DFT results

1. interstitial In near the interface of amorphous Al2O3 on amorphous InGa3Zn2O8, 1.7 Å into the amorphous InGa3Zn2O8 from interface 1, bonded to 5 O at charge +3, bonded to 3 O + 1 Zn at charge +1: r2SCAN (remark: one site in one model; includes a wider rearrangement of the stack; not converged with the cell's size; the same calculation in HSE06 missed its lab check) effective correlation energy U (charge +2) -1.26 eV
2. interstitial oxygen near the interface between amorphous HfO₂ and the underlying amorphous In₂O₃, 2.4 Å into the amorphous HfO2 from interface 1, bonded to 1 Hf + 2 O at charge +2, bonded to 2 Hf + 2 In at charge -2: HSE06 (remark: one site in one model; the defect moves or rebonds away from this site; its depth differs with its charge; this method missed its lab check) effective correlation energy U (charge +1) 0.25 eV
3. C-site vacancy in the interface region of Al₂O₃ on a 4H-SiC(0001) substrate, 1.4 Å into the 4H-SiC from interface 1, the Si face, (0001), of 4H-SiC against Al2O3, at a site bonded to 4 Si: HISS (remark: one site in one model; the defect moves or rebonds away from this site; not converged with the cell's size; the same calculation in HSE06 missed its lab check) effective correlation energy U (charge +3) -0.02 eV, effective correlation energy U (charge +2) 1.89 eV
4. oxygen interstitial (O_i) in amorphous Ga-Zn oxide with Ga:Zn = 2:1, at a site where it rests at charge 0 as a peroxide ion, with O bonded to Ga at 1.96 Å, Zn at 2.02 Å, and O bonded to Zn at 1.98 Å, Ga at 1.98 Å: HISS (remark: a learned potential made the glass; not checked against measurements, and a related check on crystals missed; a single hole may be bound too weakly; one site in one model; includes a lasting rearrangement of the glass) effective correlation energy U -1.38 eV
5. interstitial H defect in the near-interface region of an amorphous SiO₂/monolayer MoS₂ stack, 7.7 Å into the amorphous SiO2 from interface 2, bonded to 1 O at charge +1, bonded to 1 Si at charge -1: HSE06+D3(BJ) (remark: one site in one model; this method missed its lab check) effective correlation energy U (charge 0) -1.32 eV
6. O vacancy near an interface of the ZrO₂/SiO₂/Si(001) stack, 4.7 Å into the amorphous ZrO2 from interface 3, the second interface of SiO2 with ZrO2, at a site bonded to 3 Zr: HSE06 (remark: one site in one model; not converged with the cell's size; this method missed its lab check) effective correlation energy U (charge 0) 0.77 eV
7. self-trapped holes (a peroxide at charge +2) in amorphous In-Ga-Zn oxide (In:Ga:Zn = 2:3:1), on atoms within a few Å of an O site at the top of the valence band, originally bonded to Ga at 1.86 Å, Zn at 1.88 Å, In at 2.06 Å: HSE06 (relaxed in HSE06) (remark: a learned potential made the glass; not checked against measurements, and a related check on crystals missed; one site in one model; a lower form of another sort isn't counted) effective correlation energy U -0.82 eV
8. a Ga vacancy near the interface of SiO2 on GaN(1-100), 6.3 Å into the GaN from interface 1, at a site bonded to 4 N: TASK (remark: one site in one model; the defect moves or rebonds away from this site; a broken-symmetry spin state; the same calculation in HSE06 missed its lab check) effective correlation energy U (charge +2) -1.34 eV, effective correlation energy U (charge +1) 0.58 eV
9. Ge on Hf's site near the interface of monoclinic HfO2(001) on amorphous SiO2, 0.5 Å into the monoclinic HfO2 from interface 2, at a site bonded to 7 O: HISS (remark: one site in one model; the same calculation in HSE06 missed its lab check) effective correlation energy U (charge -1) -0.89 eV
10. Mo on Al's site near the interface of amorphous Al2O3 on monolayer MoS2, 2.9 Å into the amorphous Al2O3 from interface 1, at a site bonded to 4 O: TASK (remark: one site in one model; not converged with the cell's size; the same calculation in HSE06 missed its lab check) effective correlation energy U (charge +2) 1.30 eV
11. nitrogen vacancy near the interface of (0001)-oriented GaN with HfO₂, 1.5 Å into the GaN from interface 1, the Ga face, (0001), of GaN against HfO2, at a site bonded to 4 Ga: HISS (remark: one site in one model; the defect moves or rebonds away from this site; includes a wider rearrangement of the stack; not converged with the cell's size; the same calculation in HSE06 missed its lab check) effective correlation energy U (charge +2) -0.28 eV
12. interstitial oxygen near the interface between amorphous ZrO₂ and the underlying amorphous Al₂O₃, 2.6 Å into the amorphous Al2O3 from interface 2, bonded to 2 Al + 1 O at charge +2, bonded to 3 Al at charge -2: TASK (remark: one site in one model; the same calculation in HSE06 missed its lab check) effective correlation energy U (charge +1) -0.61 eV
13. C-site vacancy in the interface region of SiO₂ on a 4H-SiC(112̄0) substrate, 2.3 Å into the 4H-SiC from interface 1, at a site bonded to 4 Si: HISS (remark: one site in one model; the carrier is trapped on other atoms nearby; involves a charge that breaks a bond of the interface's own; the same calculation in HSE06 missed its lab check) effective correlation energy U (charge +1) 1.42 eV, effective correlation energy U (charge 0) 0.98 eV, effective correlation energy U (charge -1) 0.91 eV
14. interstitial oxygen near the interface between amorphous Hf₀.₅Zr₀.₅O₂ and the underlying amorphous SiO₂, 1.2 Å into the amorphous Hf0.5Zr0.5O2 from interface 1, bonded to 3 Zr at charge +1, bonded to 3 Zr at charge -2: HISS (remark: one site in one model; includes a wider rearrangement of the stack; the defect moves or rebonds away from this site; not converged with the cell's size; the same calculation in HSE06 missed its lab check) effective correlation energy U (charge 0) 1.81 eV, effective correlation energy U (charge -1) -0.67 eV
15. Al vacancy near the interface of Si₃N₄ on the polar faces of Al₀.₂₅Ga₀.₇₅N, 3.2 Å into the Al0.25Ga0.75N from interface 1, the metal face, (0001), of Al0.25Ga0.75N against Si3N4, at a site bonded to 4 N: HISS (remark: one site in one model; a nearby site is lower; a lower state of another sort isn't counted; the defect moves or rebonds away from this site; the same calculation in HSE06 missed its lab check) effective correlation energy U (charge -2) 0.47 eV
16. single aluminum vacancy near the interface of fully strained Al₀.₂₅Ga₀.₇₅N on (0001)-oriented GaN, 3.5 Å into the Al0.25Ga0.75N from interface 2, the N face, (000-1), of GaN against Al0.25Ga0.75N, at a site bonded to 4 N: HSE06 (remark: one site in one model; the defect moves or rebonds away from this site; this method missed its lab check) effective correlation energy U (charge +3) 0.85 eV